CoNiCu3 [No. 42], ordered variant in Fmm2 | r2SCAN | net moment 0.5 μB/atom
ZnCoSe2 [No. 115] | HSE06 (remark: not the ground state) | net moment 0.8 μB/atom
Pt3Ni3Cd2 [No. 47] | HSE06 | net moment 0.4 μB/atom
Mn3Zn11 [No. 71], biaxially strained by -3% in the (001) plane, cell otherwise fixed | optPBE-vdW | net moment 0.5 μB/atom
W5Co [No. 65], uniaxial [100] strain of -2.25%, laterally clamped | PBEsol | net moment 0.2 μB/atom
AcFeO6Cl [No. 149] | HSE12 | net moment 0.2 μB/atom
CoSnO3 [R-3], -1% uniaxial strain along [0001] | PBEsol | net moment 0.6 μB/atom
CeCuCd [No. 189] | rMS-RPBEl (remark: doubtful) | net moment 0.3 μB/atom